Al on Mg's site next to Ti on Mg's site in MgO (Fm-3m) (charge +1, spin 1, about C2v symmetry, nucleus: O with 1 Al at 1.96 Å, 4 Mg at 2.08 to 2.30 Å and 1 Ti at 2.16 Å, 2.16 Å from the atom with the most spin, mean of 2 alike) was studied in r2SCAN on HSE06 geometries, where its electric quadrupole interaction constant eQV_zz/h of O-17 equals -1.30 MHz and its integrated spin magnetization in the atom's Voronoi volume equals 0.041 electrons.
the aqueous cleavage of the Ga-O bond of GaF2(H2O)-OGa(OH)2(H2O) (a cluster model of Ga2O3) by HF (3 further explicit waters, etchant at 1 mol/L, a path on which the metal first binds the new group) was studied in LC-ωPBE-D3(BJ)/SMD//B3LYP-D4 (remark: this method missed its lab check; the change with temperature is unreliable; the metal has fewer neighbors than in many solids, so may react far more easily than its film; the metal may hold too few waters; ωB97M-V's barriers on metals are below measured ones; forms with a further bridge, which can be much lower, were left out), where its log10 of the per-bond transition state theory rate in s⁻¹ at 80 °C in 1 M etchant equals 7.4.
An O atom (bonded to 3 In; 2.64 Å from the defect) at an O vacancy holding one H (charge -1; as H on metal; the missing O was bonded to 4 In; nearest metals In at 2.0 Å, In at 2.1 Å, In at 2.3 Å, In at 2.4 Å and In at 3.8 Å) in non-crystalline In-Ga oxide of metal composition In:Ga = 1:1 was studied in DFT (r2SCAN) (remark: not checked against measurements; a learned potential made the glass; it may ionize in a larger cell; metals trap two of the electrons, and in HSE06 such forms are almost never as stable as charge +1; without the cell's charged background, about 0.2 eV higher per unit of positive charge; with the core hole its sign may differ), where its O 1s binding energy shift in the initial-state approximation, relative to the O mean in the pristine film equals -0.46 eV and its initial-state O 1s core-level binding energy shift relative to the same atom in the defect-free structure equals -0.09 eV.
the gas-phase reaction WBr5 + H2O2 → W(OOH)Br4 + HBr was studied in ωB97X-D3(BJ), where its entropy of activation at 298 K with respect to the free reactants (doublet channel, 1 bar standard state) equals -170.9 J/(mol K) and its zero-point energy correction to the activation enthalpy from separated reactants (doublet pathway) equals -10.3 kJ/mol.
Within r2SCAN+rVV10, the reaction Ca(Me2amd)* + F* → Ca vacancy + CaF(Me2amd)(g) (Me2amd = N,N'-dimethylacetamidinate) at a top Ca atom (originally bonded to 7 F) on CaF2(111) (1.52 nm² cell) (remark: not checked against measurements) is found to have a ΔE_des of the etch product of 5.49 eV.
The reaction Hf(PEt3)* + 4 F* → Hf vacancy + HfF4(PEt3)(g) at a top Hf atom (originally bonded to 6 F; already out on the surface, 6.3 Å from its lattice site) on F-terminated m-HfO2(-111) (18.3 F nm⁻²) (1.31 nm² supercell with the surface rebuilt) was studied in RPBE//r2SCAN+rVV10 (remark: not checked against measurements; the surface has many rebuilt forms, and lower ones may exist; the surface is metastable, as it has a lower form), where its ΔE_des of the etch product equals 0.65 eV.
Within LC-ωPBE-D3(BJ)/SMD//B3LYP-D4, Ge–Te oxidation by Br2(aq) in GeTe modeled as the GeH2(OH)-TeGeH3 cluster (microsolvated by 3 additional H2O, etchant at 1 M, multistep oxidative route, not the lowest identified) (remark: this method missed its lab check; rough, as a constrained structure stands in for a saddle) is found to have a maximum Gibbs energy rise from the reactants or any minimum to a later transition state at 25 °C of 24.0 kJ/mol.
Within DD-r2SCAN, platinum on the aluminum site (Pt_{Al}) in α-alumina (most stable configuration of each charge state) (remark: the supercell may bias an open shell's anisotropy; not checked against measurements) is found to have a slope of the defect formation energy versus biaxial strain in the (001) plane (tensile positive) for charge state 0 of -248 meV/%, a lowest slope of formation energy vs. tensile strain among defect orientations, uniaxial stress along [100], charge 0 of -122 meV/% and a strain derivative of the defect formation energy for uniaxial stress along [100] (tensile strain positive), charge state 0, maximum over defect orientations of -53 meV/%.
A surface Ti atom (bonded to 5 N and H, and to Si of the adsorbate; 0.1 Å below the adsorbate-free surface's top heavy atom) beside the adsorbed product of the step Si2H6 → SiH3* + SiH3* on bare TiN(100) surface (0.86 nm⁻² coverage) was studied in PBEsol ΔSCF on r2SCAN+rVV10 geometries (remark: its lab check passed, but had no case like this; the product may have lower forms), where its XPS chemical shift of Ti 2p3/2 from the substrate component equals 0.07 eV.
An O atom (bonded to 4 In; to 3 In without the defect; 2.45 Å from the defect) at an O vacancy holding one H (charge -1; as H on metal; the missing O was bonded to 3 In; nearest metals In at 1.7 Å, In at 1.9 Å, In at 2.2 Å, In at 3.3 Å and In at 3.7 Å) in amorphous In2O3 was studied in DFT (r2SCAN) (remark: not checked against measurements; a learned potential made the glass; the structure isn't a minimum in HSE06; it may ionize in a larger cell; metals trap two of the electrons, and in HSE06 such forms are almost never as stable as charge +1; without the cell's charged background, about 0.2 eV higher per unit of positive charge; with the core hole its sign may differ), where its O 1s binding energy shift in the initial-state approximation, relative to the O mean in the pristine film equals -0.15 eV and its initial-state O 1s core-level binding energy shift relative to the same atom in the defect-free structure equals 0.37 eV.
Ga on Si's site next to Pt on Si's site in diamond cubic Si (Fd-3m) (in its lowest form at each charge) was studied in hybrid DFT (HSE06), where its change in defect formation energy at -1.5% volumetric strain under hydrostatic deformation, charge state 0 equals 22 meV, its change in defect formation energy at +1.5% volumetric strain under hydrostatic deformation, charge state 0 equals -22 meV, its change in defect formation energy at -2% biaxial strain in the (001) plane, most favorable orientation, charge state 0 equals -85 meV, its change in defect formation energy at +2% biaxial strain in the (001) plane, most favorable orientation, charge state 0 equals -133 meV, its ΔE_form (-1% strain, uniaxial stress ∥ [110], q = 0, most stable orientation) equals -27 meV and its ΔE_form (+1% strain, uniaxial stress ∥ [110], q = 0, most stable orientation) equals -79 meV.
Within HSE06 ΔSCF on r2SCAN+rVV10 geometries, a C atom (in C8H23N4Ta; bonded to 3 H and N; one of 7 alike) of the adsorbed product of the step O-Ta(NMe2)4* + H → O-Ta(NMe2)3(NMeCH2)* + H2 (earlier: Ta(NMe2)5 binds at O-H and loses NMe2 as HNMe2) on α-cristobalite SiO2 (101) with silanol number α_OH = 4.9 nm⁻² (single silanols) (0.61 nm⁻² coverage) (remark: its lab check passed, but had no case like this; the product may have lower forms) is found to have a C 1s binding energy (referenced to the vacuum level of the adsorbate-free surface, calibrated to one measured line) of 291.00 eV.
Calcium on the titanium site (Ca_{Ti}) in tetragonal barium titanate was studied in hybrid DFT (HSE06) (remark: the perfect host is probably unstable at 0 K; the host's gap is unsure; set by a bond between the host's own atoms, which hardly bind the guest), where its ε(0/2-) − E_v equals 0.50 eV and its E_c − ε(0/2-) equals 2.85 eV.
Within r2SCAN+rVV10, the reaction SbH3(g) → SbH2* + H* (dissociative adsorption; SbH2 goes to the In atom and H to the P atom) at the two atoms of one dimer (bare In and bare P) on InP(001)-2×4 mixed-dimer surface, clean (lateral cell size 2.77 nm²) is found to have an out-of-plane dipole moment change per cell from the starting surface to the transition state (outward positive) of -0.24 e Å and an outward dipole moment change of the cell, from the pre-step surface to the adsorbed products of -0.20 e Å.
the O2 interstitial in amorphous In-Ga oxide with a cation ratio of In:Ga = 1:5 (next to a void, where at charge 0 it settles as molecular O2 in the triplet state, both O atoms lacking bonds to metal cations) was studied in DD-PBE0 (remark: a learned potential made the glass; not checked against measurements, and a related check on crystals missed; one site in one model), where its defect correlation energy U_eff equals 0.72 eV.
the dissociation of adsorbed SiF3N(CH3)2 into adsorbed SiF2N(CH3)2 and F on the Co/Si-terminated CoSi2(110) surface was studied in harmonic transition-state theory on optB88-vdW//rev-vdW-DF2 (remark: the same calculation in rev-vdW-DF2 missed its lab check on barriers; the saddle is mainly another motion than the bond's breaking), where its log10 of the forward rate constant in s⁻¹ at 200 °C equals 5.4, its log10 of the forward rate constant in s⁻¹ at 300 °C equals 6.5, its log10 of the forward rate constant in s⁻¹ at 400 °C equals 7.3, its log10 of the reverse rate coefficient in s⁻¹ per surface site at 300 °C, for unit coverages of the reacting species equals 2.5 and its base-10 logarithm of the reactive sticking coefficient at 300 °C equals -5.9.
intergranular diffusion of Sb along the Σ5 (310)[001] symmetrical tilt boundary in fcc Rh was studied in DFT (r2SCAN) (remark: this method missed its lab check), where its activation energy for diffusion along [1-30] (including any defect formation energy) equals 1.70 eV.
Within HISS, O_i near the o-Hf0.5Zr0.5O2(100)/a-SiO2 interface (1.0 Å into the amorphous SiO2 from interface 2, bonded to 1 O at charge +2, bonded to 1 Hf + 1 Si at charge -2, Fermi level at the VBM of orthorhombic Hf0.5Zr0.5O2, against O2 molecules) (remark: one site in one model; not checked against measurements) is found to have a defect formation energy in charge state 0 of 1.00 eV.
An O atom (bonded to 1 In and 3 Zn; 2.88 Å from the defect) at an O vacancy holding one H (charge +1; as H on metal; the missing O was bonded to 1 In and 3 Zn; nearest metals Zn at 1.9 Å, Zn at 1.9 Å, In at 2.4 Å, Zn at 2.8 Å and In at 3.0 Å) in non-crystalline In-Zn oxide of metal composition In:Zn = 1:2 was studied in DFT (r2SCAN) (remark: not checked against measurements; a learned potential made the glass; includes a lasting rearrangement of the glass; without the cell's charged background, about 0.2 eV higher per unit of positive charge; with the core hole its sign may differ), where its O 1s binding energy shift in the initial-state approximation, relative to the O mean in the pristine film equals 0.39 eV and its initial-state O 1s core-level binding energy shift relative to the same atom in the defect-free structure equals -0.26 eV.
Within LAK on r2SCAN geometries, a Zn atom (bonded to 4 O at 1.96 to 2.12 Å) in amorphous In-Ga-Zn oxide (In:Ga:Zn = 2:1:2) (defect-free, quenched sample 7) (remark: such values missed their lab check; a learned potential made the glass) is found to have an electric quadrupole interaction constant C_Q(⁶⁷Zn) of -19.1 MHz.
an Al vacancy near the interface of Si3N4 deposited on the polar faces of Al0.25Ga0.75N (5.8 Å into the Al0.25Ga0.75N from interface 1, the metal face, (0001), of Al0.25Ga0.75N against Si3N4, at a site bonded to 4 N, Fermi level at the VBM of Al0.25Ga0.75N, against fcc Al) was studied in DFT (r2SCAN) (remark: one site in one model; the defect moves or rebonds away from this site; not checked against measurements), where its defect formation energy in charge state +3 equals 8.68 eV and its defect formation energy in charge state +2 equals 9.31 eV.
Within ωB97M-V/C-PCM//B3LYP-D4 with no outer waters and a literature proton hydration energy, the acid dissociation [WO2(C2H4NO2)(C2H5NO2)(OH)] ⇌ [WO3(C2H4NO2)(C2H5NO2)]⁻ + H⁺ in water (ligand, in any protonation state: glycinate) (remark: the same calculation in ωB97M-V/SMD missed its lab check) is found to have a pKa value at 25 °C of 5.3.
an added Au atom in a-Ta4N (inserted into the largest voids, then relaxed, average over sites) was studied in RPBE on r2SCAN geometries (remark: not checked against measurements; a learned potential made the glass), where its dissolution energy relative to bulk Au equals -0.32 eV.
a capacitor stack at 0 V (film: wurtzite AlN (0001), both electrodes: Ru (0001)) (8 cation planes thick, hcp Ru strained to fit the film, abrupt single-domain model, with 1/3 N removed for each outermost cation at its top interface) was studied in RPBE on r2SCAN+rVV10 geometries (remark: not checked against measurements; a band edge may be pinned at the Fermi level), where its Δ[(φ_n,top + φ_n,bottom)/2] between polarization states (up − down) equals -1.04 eV.
Pt at the coincidence interface of Ru(0001) with β-Si3N4(0001) (one solute atom per 1.58 nm², matched at 25:3 surface cells, rotated by 30°, Si3N4 strained by 2.6% and 2.6%) was studied in DFT (r2SCAN) (remark: not checked against measurements; an idealized interface, with no sites tried inside the Si3N4; the fracture surfaces are metastable; includes a transfer of charge that parted faces wouldn't have), where its solute free-surface segregation energy, Si3N4 fracture surface vs bulk Ru substitutional site (negative if favourable) equals 0.75 eV.
A Ga atom (bonded to 4 O; 3.92 Å from the defect) at an O vacancy holding one H (charge +1; as H on metal; the missing O was bonded to 3 Ga; nearest metals Ga at 1.8 Å, Ga at 2.0 Å, Ga at 2.5 Å, Ga at 3.4 Å and In at 3.6 Å) in amorphous InGaZnO_x (In/Ga/Zn molar ratio 1/4/1) was studied in DFT (r2SCAN) (remark: not checked against measurements; a learned potential made the glass; without the cell's charged background, about 0.2 eV higher per unit of positive charge; with the core hole its sign may differ), where its Ga 1s binding energy shift in the initial-state approximation, relative to the Ga mean in the pristine film equals 0.33 eV and its initial-state Ga 1s core-level binding energy shift relative to the same atom in the defect-free structure equals 0.22 eV.
Si on Zr's site next to Ti on Zr's site in monoclinic ZrO2 (P21/c) (charge -1, spin 1/2, about C1 symmetry, nucleus: Si with 4 O at 1.64 to 1.71 Å and 1 Ti at 2.84 Å, part of the defect, 2.84 Å from the atom with the most spin) was studied in PBEsol on HSE06 geometries, where its integrated spin magnetization in the atom's Voronoi volume equals 0.002 electrons.
Within DFT (r2SCAN), zinc and titanium co-doped AlN, hexagonal BN-like polymorph with planarity enforced, 16.7% and 16.7% of cation sites respectively (pinned to the wurtzite polymorph's (0001) surface mesh, biaxial in-plane strain of +1%, cation disorder from a single Al32Zn8Ti8N48 SQS) (remark: not checked against measurements) is found to have an a-axis lattice parameter of 3.200 Å and a lattice parameter c of 4.472 Å.
the aqueous reaction Si(NH2)F2-N(SiH3)2 + H3PO4 + H3O⁺ (Si–N cleavage, silicon nitride cluster model) (extra explicit H2O: 3, etchant: 1 mol/L, preassociated, mechanism: associative) was studied in r2SCAN-D4/SMD//B3LYP-D4 (remark: this method missed its lab check; in ωB97M-V/SMD it lies below a neighboring minimum, so is no barrier from that side), where its fourth transition-state free energy with respect to infinitely separated reactants (hydrogen transfer, 25 °C) equals -57.9 kJ/mol.
Within DFT (r2SCAN), an O atom (bonded to 2 In and 1 Zn; to 3 In and 1 Zn without the defect; 2.10 Å from the defect) at interstitial H (charge -1; as a hydroxyl; nearest metals Zn at 2.6 Å, In at 2.7 Å, In at 3.0 Å, In at 3.1 Å and In at 3.1 Å) in amorphous InGaZnO_x (In/Ga/Zn molar ratio 2/1/1) (remark: such values missed their lab check; a learned potential made the glass; metals trap two of the electrons, and in HSE06 such forms are almost never as stable as charge +1; includes a lasting rearrangement of the glass) is found to have a ¹⁷O quadrupole coupling constant (C_Q) of 2.96 MHz and an asymmetry parameter of the nuclear quadrupole interaction of 0.59.
Phosphorus on the oxygen site (P_{O}) in rutile tin dioxide (spin magnetic moments of 1 and 0 μB in charge states +4 and +3, respectively) was studied in HISS (remark: it has rearranged away from the named sites; one charge is never the lowest (negative U); the same atoms are lower as another defect; an unsure charge correction), where its mass-weighted atomic displacement between the relaxed +4 and +3 charge states equals 2.01 amu^½ Å and its peak atomic displacement for the +4/+3 charge-state pair equals 0.12 Å.
Within BEEF-vdW on rev-vdW-DF2 geometries, an ordered monolayer of the thiol C18H38S (R-SH → RS* + ½ H2, R = octadecyl) on bare β-Mo2N(001) (remark: not checked against measurements; r2SCAN+rVV10's magnetism here may be an artefact; the uncoated surface has a lower, rebuilt form; a small difference, which magnifies errors) is found to have an incremental reaction energy per added molecule (3.69 → 5.54 nm⁻², negative if exothermic) of -2.0 eV.